First-principles data

r2SCAN + SOC gives Sc2MgMn in P4/mmm a spin magnetisation of 0.38 T.
r²SCAN gives Sc2Rh3Si5 in C2/c a plasma frequency of 2.11 eV, a rms Fermi velocity of 2.78 ×10⁵ m/s, a resistivity times mean free path of 35.5 ×10⁻¹⁶ Ω m², a lowest plasma frequency of 1.90 eV, a highest plasma frequency of 2.33 eV and a resistivity times mean free path along best axis of 28.7 ×10⁻¹⁶ Ω m².
r2SCAN+rVV10 gives KAuI2Br2 in P21/c a mean Bader basin volume (K) of 23.5 Å³, a mean Bader basin volume (Au) of 23.0 Å³, a mean Bader basin volume (I) of 43.8 Å³ and a mean Bader basin volume (Br) of 36.6 Å³.
r²SCAN gives BaSrZn2F8 in I-4 an elastic constant (C11) of 87.6 GPa, an elastic constant (C12) of 56.6 GPa, an elastic constant (C13) of 45.8 GPa, an elastic constant (C33) of 82.3 GPa, an elastic constant (C44) of 18.5 GPa and an elastic constant (C66) of 23.1 GPa.
r²SCAN predicts that La3Au2N in C2/c has a nearest neighbours (La–N) of 2.29 Å and a nearest neighbours (La–Au) of 3.08 Å.
r²SCAN gives PdAuBi in I4mm a quadrupole coupling size (Bi) of 185 MHz and a highest NQR line (Bi) of 30.8 MHz.
r²SCAN predicts that NiZn5 in Amm2 has a volume of 13 Å³ per atom.
r²SCAN gives HfMn2Pt9 in P4/mmm a mean Bader basin volume (Hf) of 11.1 Å³, a mean Bader basin volume (Mn) of 9.7 Å³ and a mean Bader basin volume (Pt) of 17.1 Å³.